Relaxed structures from a DFT study of an extra Cl atom in amorphous Ti42C17N41

They can include metastable forms, forms that only their symmetry keeps from distorting, and reference structures, such as a clean host or a free molecule. Many lattices were held, and may come from another functional. Learned potentials proposed many of the starting structures, and made any amorphous part.

A cell of the glass with one added Cl atom (20 C, 1 Cl, 50 N and 50 Ti atoms), relaxed in r2SCAN:
121
Lattice="11.472 -0.1174 -0.0267 -0.1136 10.5788 -0.0063 -0.0261 -0.0062 10.5821" pbc="T T T"
N 9.508 5.54 0.001
Ti 2.308 4.302 0.124
Ti 10.662 0.913 0.217
Ti 2.471 7.299 0.268
N 6.823 6.185 0.462
N 6.581 9.112 0.489
Ti 11.382 5.926 0.694
N 8.738 0.257 0.767
N 0.982 0.93 0.878
N 3.967 3.636 1.041
N 6.306 2.362 1.243
N 10.087 7.749 1.169
Ti 6.703 0.338 1.305
N 10.2 2.546 1.441
Ti 5.468 7.513 1.445
C 4.316 0.188 1.474
Ti 8.57 8.969 1.636
Ti 8.656 6.111 1.685
N 3.691 6.362 1.706
Ti 6.107 4.72 1.775
Ti 2.119 10.236 1.791
N 1.389 4.108 1.898
N 1.182 6.954 1.945
C 4.062 9.326 1.89
C 5.458 2.312 2.29
Ti 0.679 2.363 2.369
N 7.902 4.382 2.404
C 4.572 1.202 2.513
Ti 9.29 1.013 2.632
Ti 3.254 3.538 2.841
Ti 11.133 7.809 2.797
C 3.413 5.692 2.851
N 10.458 5.794 2.897
N 10.124 9.837 2.925
Ti 9.778 3.917 3.023
C 4.732 8.786 3.043
N 5.911 6.201 3.126
N 8.205 7.583 3.116
N 5.422 3.351 3.209
Ti 2.74 7.66 3.158
C 7.425 10.443 3.208
N 1.329 9.168 3.289
C 2.214 1.496 3.359
Ti 1.081 5.272 3.492
C 3.614 1.458 3.666
Ti 0.372 0.025 3.912
N 8.967 2.259 4.152
Ti 7.216 3.498 4.231
N -0.046 3.61 4.198
Ti 6.274 7.76 4.336
C 4.269 8.776 4.35
Ti 8.858 9.155 4.342
Ti 5.288 0.095 4.374
C 6.967 9.805 4.41
Ti 4.818 5.383 4.529
Ti 9.133 6.506 4.543
N 1.646 6.816 4.718
N 8.739 4.691 4.864
N 6.285 1.731 4.999
C 2.979 4.3 4.991
N 10.509 7.915 4.975
Ti 7.966 0.996 5.339
Ti 1.052 2.353 5.285
Ti 4.579 2.504 5.507
Ti 0.91 8.371 5.517
N 5.939 4.174 5.597
Ti 9.798 3.265 5.678
N 0.91 0.13 5.765
N 7.849 7.528 5.771
N 4.984 6.854 5.87
N 9.29 10.177 6.046
N 4.443 0.296 6.207
C 2.392 3.79 6.218
Ti 2.855 6.28 6.339
Ti 4.354 8.814 6.356
N 11.161 2.262 6.674
C 2.673 2.406 6.665
N 8.249 2.631 6.752
Ti 2.537 0.391 6.937
Ti 9.312 8.344 6.988
C 2.505 8.469 7.111
C 8.784 -0.077 7.242
C 1.637 4.521 7.158
Ti 10.973 0.34 7.307
Ti 6.748 3.879 7.275
Cl 10.143 5.62 7.281
Ti 6.601 7.322 7.252
N 1.475 7.527 7.284
N 5.812 9.068 7.834
Ti 5.393 0.53 7.919
N 5.354 2.737 7.922
N 10.757 8.971 8.125
N 6.444 5.597 8.172
N 3.733 5.752 8.177
Ti 3.522 3.68 8.274
N 1.182 0.518 8.447
Ti 8.533 1.647 8.392
Ti 0.68 2.866 8.444
Ti 0.918 5.843 8.575
N 8.271 7.666 8.666
Ti 1.101 8.867 8.794
N 3.915 0.338 8.954
N 10.361 1.897 9.165
C 2.839 5.726 9.244
Ti 7.264 9.439 9.212
N 6.884 0.841 9.327
N 7.925 3.529 9.393
N 2.352 2.756 9.544
Ti 7.887 5.767 9.511
Ti 5 5.866 9.696
Ti 6.275 2.639 9.832
N 0.205 4.4 9.797
Ti 9.909 8.16 9.795
Ti 2.298 0.842 9.902
N 0.411 7.308 9.871
N 4.429 7.608 10.229
Ti 9.846 3.58 10.294
Ti 4.322 9.491 10.338
C 9.083 9.988 10.345
N 2.191 9.314 10.479
C 4.637 4.002 10.562

A cell of the glass after its guest was taken out (20 C, 50 N and 50 Ti atoms), relaxed in r2SCAN:
120
Lattice="11.472 -0.1174 -0.0267 -0.1136 10.5788 -0.0063 -0.0261 -0.0062 10.5821" pbc="T T T"
C 4.669 4.002 -0.001
Ti 2.314 4.274 0.139
Ti 10.664 0.922 0.188
Ti 2.473 7.317 0.297
N 6.808 6.183 0.477
N 6.591 9.108 0.477
N 8.776 0.233 0.741
Ti 11.388 5.911 0.699
N 0.982 0.932 0.871
N 3.962 3.629 1.051
N 10.123 7.748 1.165
Ti 6.74 0.348 1.27
N 6.339 2.382 1.261
N 10.198 2.55 1.42
C 4.346 0.205 1.476
Ti 5.479 7.522 1.455
Ti 8.597 8.956 1.623
Ti 8.709 6.133 1.685
N 3.704 6.379 1.726
Ti 6.144 4.748 1.827
Ti 2.131 10.255 1.79
N 1.375 4.104 1.889
N 1.196 6.943 1.942
C 4.081 9.346 1.894
C 5.486 2.327 2.305
Ti 0.682 2.342 2.365
C 4.59 1.223 2.513
N 7.928 4.459 2.518
Ti 9.307 0.992 2.611
Ti 3.247 3.53 2.842
Ti 11.153 7.793 2.802
C 3.41 5.693 2.857
N 10.472 5.786 2.891
N 10.128 9.806 2.942
Ti 9.803 3.897 2.965
N 5.9 6.213 3.147
N 8.183 7.585 3.084
C 4.722 8.793 3.052
N 5.445 3.366 3.225
Ti 2.733 7.671 3.17
C 7.432 10.445 3.182
C 2.223 1.499 3.348
N 1.33 9.174 3.258
Ti 1.097 5.264 3.497
C 3.623 1.465 3.667
Ti 0.371 0.012 3.908
N 8.93 2.279 4.098
N 11.42 3.45 4.147
Ti 7.229 3.525 4.299
Ti 6.244 7.769 4.34
Ti 8.832 9.14 4.332
Ti 5.266 0.104 4.378
C 4.255 8.782 4.358
C 6.952 9.81 4.378
Ti 4.806 5.375 4.533
Ti 9.096 6.497 4.537
N 1.609 6.844 4.72
N 6.266 1.737 4.999
C 2.941 4.301 4.981
N 10.461 7.851 5.039
N 8.85 4.73 5.099
Ti 7.947 0.986 5.298
Ti 1.08 2.33 5.272
Ti 4.568 2.508 5.519
Ti 9.83 3.18 5.605
N 5.938 4.188 5.625
Ti 0.861 8.361 5.578
N 0.92 0.12 5.761
N 7.83 7.543 5.756
N 4.959 6.846 5.878
N 9.298 10.224 6.001
N 4.438 0.295 6.215
C 2.357 3.795 6.217
Ti 2.837 6.268 6.312
Ti 4.35 8.808 6.366
N 11.173 2.24 6.665
C 2.667 2.417 6.682
N 8.235 2.601 6.727
Ti 2.533 0.388 6.942
Ti 9.272 8.416 6.976
C 1.564 4.54 7.125
C 2.492 8.477 7.121
C 8.785 -0.084 7.223
Ti 6.593 7.312 7.246
Ti 10.969 0.339 7.303
Ti 6.757 3.871 7.299
N 1.486 7.505 7.307
N 5.813 9.058 7.837
Ti 5.396 0.524 7.925
N 5.35 2.739 7.934
N 10.765 8.921 8.079
N 6.41 5.595 8.184
N 3.694 5.755 8.181
Ti 3.506 3.682 8.271
Ti 8.524 1.647 8.372
Ti 0.658 2.903 8.423
N 1.17 0.497 8.453
Ti 1.004 5.868 8.592
N 8.299 7.607 8.609
Ti 1.111 8.88 8.797
N 3.916 0.341 8.957
N 10.349 1.91 9.14
Ti 7.275 9.433 9.213
N 6.888 0.832 9.345
C 2.849 5.698 9.29
N 7.915 3.551 9.378
N 2.329 2.759 9.536
Ti 7.844 5.766 9.53
N 0.17 4.425 9.742
Ti 4.98 5.869 9.709
Ti 6.268 2.642 9.845
Ti 9.928 8.085 9.767
Ti 2.29 0.842 9.896
N 0.428 7.304 9.869
N 4.427 7.613 10.245
Ti 9.831 3.597 10.267
Ti 4.334 9.503 10.347
C 9.112 9.966 10.304
N 9.489 5.575 10.53
N 2.199 9.321 10.486

A cell of the glass after its guest was taken out (20 C, 50 N and 50 Ti atoms), relaxed in r2SCAN:
120
Lattice="11.472 -0.1174 -0.0267 -0.1136 10.5788 -0.0063 -0.0261 -0.0062 10.5821" pbc="T T T"
Ti 2.233 4.25 0.043
N 9.486 5.519 -0.008
Ti 10.647 0.879 0.183
Ti 2.441 7.316 0.268
N 6.487 9.165 0.404
N 6.802 6.163 0.482
Ti 11.348 5.898 0.739
N 8.751 0.203 0.757
N 0.98 0.935 0.849
N 3.898 3.56 0.979
N 6.382 2.323 1.234
N 10.145 7.707 1.152
Ti 6.722 0.293 1.373
N 10.172 2.513 1.414
Ti 5.437 7.527 1.414
C 4.316 0.208 1.469
N 3.693 6.354 1.65
Ti 8.731 6.182 1.691
Ti 8.738 8.969 1.702
Ti 2.114 10.226 1.768
N 1.362 4.076 1.862
N 1.208 6.916 1.943
C 4.05 9.345 1.876
Ti 6.273 4.822 1.951
Ti 0.702 2.306 2.333
C 5.501 2.323 2.263
C 4.585 1.233 2.501
Ti 9.361 0.997 2.666
Ti 3.237 3.496 2.78
N 8.014 4.658 2.838
C 3.402 5.657 2.77
Ti 11.176 7.802 2.831
Ti 9.833 3.827 2.932
N 10.509 5.75 2.884
C 4.718 8.796 3.027
N 10.16 9.764 2.982
N 5.486 3.391 3.134
N 5.873 6.284 3.091
N 8.19 7.598 3.095
Ti 2.734 7.635 3.156
N 1.344 9.154 3.252
C 7.47 10.453 3.26
C 2.226 1.478 3.362
Ti 1.077 5.273 3.448
C 3.635 1.473 3.668
Ti 0.419 0.01 3.936
N 9.018 2.354 4.138
N -0.028 3.673 4.216
C 4.283 8.808 4.334
Ti 5.346 0.106 4.357
Ti 7.175 3.434 4.385
Ti 4.8 5.321 4.428
Ti 9.106 6.316 4.413
Ti 6.28 7.75 4.362
Ti 8.88 9.035 4.448
C 6.992 9.767 4.418
N 1.675 6.789 4.741
N 10.498 7.754 4.928
N 6.279 1.727 5.011
C 2.98 4.24 4.954
Ti 8.044 1.026 5.279
Ti 1.134 2.46 5.266
Ti 4.539 2.405 5.571
N 5.939 4.243 5.607
Ti 0.872 8.277 5.626
Ti 9.969 3.434 5.694
N 7.84 7.337 5.71
N 0.898 0.081 5.784
N 4.884 6.817 5.786
N 9.167 10.024 6.12
N 4.432 0.302 6.194
C 2.727 3.772 6.257
N 9.793 5.44 6.273
Ti 3.034 6.203 6.285
Ti 4.398 8.828 6.337
N 8.216 2.893 6.548
N 11.195 2.279 6.623
C 2.598 2.424 6.749
Ti 9.62 7.48 6.867
Ti 2.521 0.319 6.95
C 8.827 0.156 7.123
C 10.725 5.562 7.129
C 2.543 8.475 7.136
Ti 10.968 0.212 7.3
Ti 6.72 3.959 7.307
Ti 6.726 7.344 7.295
N 1.617 7.443 7.336
N 5.897 9.103 7.792
Ti 5.413 0.539 7.898
N 5.361 2.718 7.899
N 10.788 8.849 7.926
Ti 8.538 1.774 8.21
Ti 3.577 3.618 8.241
N 3.655 5.727 8.161
N 6.352 5.668 8.196
Ti 0.568 2.771 8.434
N 1.147 0.471 8.463
Ti 0.745 5.965 8.583
N 8.32 7.589 8.572
Ti 1.109 8.878 8.757
N 3.937 0.342 8.954
N 10.326 1.856 9.129
N 6.966 0.879 9.222
C 2.732 5.641 9.171
Ti 7.28 9.487 9.226
N 7.901 3.597 9.303
N 2.29 2.732 9.463
Ti 7.828 5.705 9.555
Ti 4.901 5.836 9.715
Ti 9.914 8.138 9.718
Ti 6.298 2.619 9.83
N 0.172 4.376 9.783
Ti 2.305 0.85 9.894
N 0.407 7.32 9.88
N 4.381 7.609 10.189
Ti 9.85 3.577 10.258
Ti 4.332 9.5 10.333
C 9.113 9.903 10.358
C 4.603 3.93 10.542
N 2.169 9.304 10.473

A cell of the glass after its guest was taken out (20 C, 50 N and 50 Ti atoms), relaxed in r2SCAN:
120
Lattice="11.472 -0.1174 -0.0267 -0.1136 10.5788 -0.0063 -0.0261 -0.0062 10.5821" pbc="T T T"
Ti 2.237 4.324 0.094
Ti 2.365 7.278 0.117
Ti 10.57 0.849 0.187
N 6.365 9.11 0.429
N 6.515 6.055 0.522
Ti 11.154 6.005 0.727
N 8.576 0.164 0.784
N 0.888 0.855 0.878
N 9.141 4.97 0.949
N 6.323 2.06 0.984
N 3.861 3.52 0.965
N 9.969 7.555 1.093
N 10.179 2.381 1.448
Ti 5.305 7.58 1.369
Ti 6.59 0.144 1.514
C 4.212 0.159 1.456
N 3.638 6.271 1.587
Ti 5.226 4.918 1.685
Ti 8.657 8.87 1.732
N 1.157 6.955 1.789
N 1.359 4.008 1.91
C 3.919 9.329 1.901
Ti 1.992 10.321 1.919
C 5.561 2.218 2.076
Ti 7.873 6.034 2.157
Ti 0.634 2.278 2.409
C 4.618 1.188 2.456
Ti 9.222 0.983 2.623
N 5.738 3.347 2.832
Ti 3.147 3.466 2.813
Ti 9.795 3.897 2.797
C 3.416 5.619 2.811
Ti 11.147 7.862 2.779
N 10.006 9.698 2.838
N 5.94 6.224 3.029
Ti 2.684 7.597 2.977
N 10.73 5.857 3.14
C 4.581 8.817 3.102
C 2.273 1.521 3.293
N 8.232 7.587 3.301
N 1.249 9.194 3.286
C 7.33 10.341 3.365
Ti 1.094 5.236 3.507
C 3.668 1.486 3.638
N 8.307 4.92 3.761
N 8.787 2.443 3.87
N 11.377 3.402 4.086
Ti 6.271 7.889 4.087
Ti 7.015 3.546 4.282
Ti 11.278 10.226 4.263
Ti 5.237 0.084 4.401
C 3.968 8.78 4.4
Ti 4.716 5.62 4.607
Ti 9.392 6.288 4.56
N 1.815 6.771 4.627
Ti 8.806 9.032 4.555
C 6.948 9.806 4.673
N 10.856 8.161 4.887
N 6.168 1.792 4.98
C 2.898 4.254 5
Ti 7.941 1.16 5.132
Ti 1.054 2.253 5.255
Ti 1.531 8.55 5.28
N 9.815 0.029 5.597
Ti 4.516 2.539 5.594
N 5.738 4.285 5.565
Ti 10.044 3.653 5.703
N 1.187 0.113 5.782
N 5.604 7.096 5.78
N 8.533 7.679 6.067
N 10.231 5.525 6.223
N 4.483 0.225 6.253
C 2.277 3.761 6.252
N 8.201 3.05 6.419
Ti 2.525 6.047 6.436
Ti 4.434 8.648 6.391
N 11.112 2.311 6.644
C 9.131 0.377 6.665
C 2.649 2.418 6.728
Ti 10.375 7.534 6.672
Ti 2.656 0.464 7.012
C 1.368 4.462 7.115
C 2.55 8.251 7.119
Ti 11.136 0.292 7.216
Ti 6.699 4.035 7.235
N 1.292 7.567 7.155
Ti 6.993 7.434 7.268
N 5.385 2.746 7.849
Ti 5.485 0.462 7.869
N 5.984 9.05 7.862
Ti 8.669 1.864 8.025
N 3.755 5.546 8.037
N 10.678 9.027 8.012
N 6.521 5.732 8.226
Ti 3.52 3.539 8.354
N 1.224 0.443 8.466
Ti 0.53 2.905 8.47
Ti 0.754 5.806 8.548
Ti 1.057 8.875 8.704
N 7.162 0.888 8.92
N 3.999 0.43 8.988
C 2.715 5.673 8.988
N 8.285 7.534 9.007
N 10.313 1.833 9.162
N 7.983 3.616 9.226
Ti 7.261 9.445 9.366
N 2.152 2.737 9.585
Ti 4.951 5.884 9.562
Ti 6.376 2.54 9.672
Ti 7.829 5.71 9.734
N -0.056 4.464 9.79
N 0.304 7.325 9.777
Ti 9.897 8.24 9.77
Ti 2.275 0.823 9.944
N 4.3 7.577 10.129
Ti 4.204 9.501 10.302
Ti 9.733 3.516 10.356
C 4.45 3.903 10.404
N 2.163 9.289 10.394
C 9.035 9.91 10.431

A cell of the glass after its guest was taken out (20 C, 50 N and 50 Ti atoms), relaxed in r2SCAN:
120
Lattice="11.472 -0.1174 -0.0267 -0.1136 10.5788 -0.0063 -0.0261 -0.0062 10.5821" pbc="T T T"
Ti 2.228 4.339 0.053
Ti 2.274 7.386 0.203
Ti 10.594 0.804 0.268
N 6.269 9.157 0.35
N 6.531 6.098 0.462
N 8.565 0.15 0.832
N 0.93 0.914 0.907
N 3.888 3.559 0.898
Ti 10.989 6.003 0.862
N 6.349 2.069 1.039
N 9.125 4.915 0.963
N 9.796 7.465 1.155
Ti 5.312 7.584 1.335
C 4.206 0.166 1.441
N 10.201 2.359 1.522
Ti 6.552 0.123 1.557
N 3.654 6.272 1.594
Ti 5.275 4.935 1.651
N 1.155 6.913 1.821
Ti 8.607 8.885 1.821
N 1.444 3.97 1.925
C 3.924 9.322 1.882
Ti 2.012 10.322 1.923
Ti 7.942 6.17 2.05
C 5.558 2.239 2.113
Ti 0.683 2.298 2.431
C 4.622 1.177 2.466
Ti 9.226 0.94 2.647
Ti 3.249 3.432 2.833
C 3.463 5.61 2.815
Ti 11.181 7.916 2.799
N 5.663 3.373 2.873
Ti 9.75 3.827 2.923
N 10.066 9.703 2.854
N 5.959 6.262 2.974
Ti 2.727 7.569 2.983
N 10.758 5.834 3.115
C 4.573 8.832 3.097
C 2.283 1.51 3.326
N 1.311 9.182 3.291
Ti 1.147 5.234 3.443
N 8.309 7.588 3.438
C 7.313 10.213 3.401
N 8.218 4.913 3.549
C 3.682 1.446 3.659
N 8.649 2.341 3.779
Ti 6.322 7.939 4.001
N 11.404 3.39 4.17
Ti 11.342 10.191 4.319
Ti 5.293 0.054 4.397
Ti 7.058 3.487 4.398
C 3.924 8.817 4.39
Ti 9.487 6.429 4.52
Ti 4.742 5.651 4.614
N 1.911 6.722 4.678
Ti 8.861 9.034 4.68
N 8.723 4.695 4.835
N 10.955 8.125 4.84
C 6.979 9.779 4.78
C 2.956 4.13 4.923
N 6.181 1.77 4.952
Ti 7.957 1.114 5.197
Ti 1.227 2.296 5.312
Ti 1.797 8.592 5.256
Ti 4.498 2.462 5.527
N 9.906 0.095 5.563
N 5.716 4.271 5.604
N 5.684 7.118 5.723
N 1.26 0.103 5.804
Ti 10.373 3.816 5.847
C 2.603 3.688 6.249
N 8.773 7.57 6.172
N 4.558 0.244 6.271
Ti 2.035 5.731 6.398
Ti 4.579 8.709 6.404
N 8.159 2.871 6.506
C 9.214 0.333 6.672
N 11.283 2.344 6.748
C 11.165 5.519 6.7
Ti 10.693 7.603 6.696
C 2.707 2.37 6.774
Ti 2.735 0.378 7.096
Ti 11.214 0.272 7.192
Ti 6.717 3.974 7.248
Ti 7.103 7.422 7.216
N 1.578 7.744 7.182
C 2.687 8.614 7.233
N 6.069 9.058 7.821
Ti 5.538 0.505 7.894
N 5.422 2.726 7.946
N 3.573 5.671 7.912
Ti 8.703 1.8 8.048
N 10.73 9.031 8.056
N 6.538 5.734 8.171
Ti 3.557 3.562 8.293
N 1.23 0.534 8.528
Ti 0.522 2.704 8.59
C 2.476 5.524 8.714
Ti 0.485 5.824 8.695
Ti 1.111 8.987 8.737
N 4.032 0.409 8.996
N 7.21 0.874 8.959
N 8.269 7.551 9.023
N 10.328 1.79 9.256
N 8.01 3.601 9.252
Ti 4.91 5.905 9.434
Ti 7.268 9.421 9.35
N 2.25 2.755 9.561
Ti 6.445 2.528 9.717
Ti 7.819 5.707 9.685
Ti 9.879 8.232 9.793
N -0.011 4.404 9.932
N 0.305 7.347 9.854
Ti 2.36 0.862 9.997
N 4.196 7.537 10.093
Ti 4.248 9.487 10.284
Ti 9.745 3.482 10.431
C 4.445 4.058 10.377
N 2.148 9.334 10.462
C 9.032 9.884 10.499

A cell of the glass after its guest was taken out (20 C, 50 N and 50 Ti atoms), relaxed in r2SCAN:
120
Lattice="11.472 -0.1174 -0.0267 -0.1136 10.5788 -0.0063 -0.0261 -0.0062 10.5821" pbc="T T T"
Ti 10.693 0.892 0.227
Ti 2.375 7.317 0.151
N 6.5 5.975 0.509
Ti 11.141 6.067 0.746
N 6.725 8.975 0.736
N 8.755 0.286 0.789
N 1.035 0.93 0.82
N 3.798 3.463 0.864
N 9.145 5.094 0.905
N 10.089 7.775 1.081
Ti 6.714 0.321 1.306
N 6.346 2.384 1.26
C 4.421 0.153 1.428
Ti 5.363 7.564 1.36
N 10.232 2.464 1.452
N 3.662 6.218 1.538
Ti 5.226 4.843 1.697
Ti 8.712 8.974 1.694
N 1.41 4.003 1.828
N 1.2 6.934 1.802
Ti 2.185 10.35 1.817
C 4.105 9.333 1.892
Ti 7.836 6.078 2.114
C 5.501 2.284 2.301
Ti 0.643 2.353 2.357
C 4.603 1.179 2.469
Ti 9.296 1.025 2.651
Ti 3.186 3.365 2.75
Ti 9.814 4.023 2.738
C 3.411 5.563 2.753
Ti 11.22 7.903 2.767
N 10.176 9.816 2.889
N 10.742 5.87 3.036
N 5.948 6.22 3.021
Ti 2.766 7.555 2.987
C 4.68 8.707 3.059
N 5.425 3.331 3.197
N 8.292 7.659 3.208
N 1.419 9.172 3.201
C 2.197 1.452 3.314
C 7.551 10.488 3.302
Ti 1.148 5.233 3.407
C 3.621 1.313 3.646
N 8.271 4.938 3.65
Ti 0.391 0.015 3.927
N 8.897 2.426 3.998
N 11.412 3.447 4.034
Ti 6.392 7.821 4.205
C 4.182 8.41 4.37
C 6.953 9.816 4.383
Ti 5.155 -0.03 4.545
Ti 7.133 3.612 4.486
Ti 9.379 6.377 4.461
Ti 8.982 9.143 4.506
Ti 4.665 5.728 4.604
N 1.728 6.732 4.61
C 2.86 4.229 4.898
N 10.834 8.125 4.854
N 6.118 1.691 5.09
Ti 7.914 1.119 5.19
Ti 1.189 2.401 5.229
Ti 4.495 2.737 5.207
Ti 1.361 8.457 5.248
Ti 9.991 3.455 5.537
N 5.699 4.339 5.629
N 1.055 0.16 5.72
N 5.759 6.984 5.876
N 10.336 5.433 5.978
N 8.528 7.531 6
N 9.244 10.358 6.035
N 8.134 3.297 6.238
C 2.635 3.656 6.213
N 4.414 10.375 6.333
Ti 2.379 5.874 6.447
Ti 4.425 8.372 6.442
C 2.859 2.283 6.565
N 11.197 2.344 6.567
Ti 10.405 7.517 6.69
Ti 2.687 0.334 6.908
C 8.832 0.369 7.078
C 10.972 5.259 7.084
N 1.228 7.533 7.141
C 2.454 8.246 7.065
Ti 11.059 0.399 7.191
Ti 6.678 3.934 7.277
Ti 7.081 7.346 7.287
Ti 5.479 0.477 7.916
N 6.034 8.928 7.922
N 5.454 2.607 7.989
N 3.752 5.586 7.956
N 10.67 9.013 7.985
Ti 3.57 3.496 8.225
N 1.23 0.316 8.326
N 6.554 5.615 8.275
Ti 0.265 3.242 8.39
Ti 0.659 5.994 8.652
Ti 1.075 8.903 8.664
Ti 8.603 1.313 8.773
C 2.643 5.63 8.805
N 3.908 0.416 8.903
N 8.315 7.466 9.077
N 10.452 1.912 9.192
N 2.003 2.819 9.273
N 7.956 3.381 9.389
Ti 4.935 5.868 9.522
Ti 7.198 9.273 9.469
N 6.75 0.679 9.569
Ti 9.946 8.278 9.702
Ti 2.207 0.917 9.769
Ti 7.847 5.646 9.777
Ti 6.264 2.584 9.872
N -0.019 4.591 9.941
N 0.358 7.455 9.866
N 4.349 7.612 10.109
C 9.027 10.153 10.207
C 4.406 3.906 10.346
Ti 4.127 9.528 10.28
Ti 9.775 3.55 10.428
N 2.185 9.334 10.393
Ti 2.154 4.313 10.54
